amorphous SiO₂ film surface carrying 4.1 fluorine atoms per nm², etch step (*O)3SiF + Cl2(g) → (*O)2SiClF + *OCl (Cl2 breaking the Si-O back bond), initial bond lengths at one Si site: Si–F 1.56 Å, Si–O 1.61, 1.62, 1.63 Å, cell area 1.45 nm² | ωB97M-V//r2SCAN+rVV10 with a CCSD(T) cluster correction (remark: not checked against measurements; one patch of a glass that a learned potential made; one site of one small amorphous model; the surface is metastable, as it has a lower form) | E_ads before reaction (negative = bound) -0.36 eV | ΔE from the separated reactants to the product 0.38 eV